First-principles data

crystal & system & functional & shortest chlorine-copper distance [Å] & q_Bader(Cl solute) [e] & increase in normal expansion over the pure, solute-free grain boundary [Å] \\
\hline
Cl at the Σ19 (331)[1-10] symmetric tilt grain boundary in fcc Cu & substituted for Cu, areal solute concentration 0.9 atoms/nm² & r²SCAN & 2.27 & -0.59 & 0.09 \\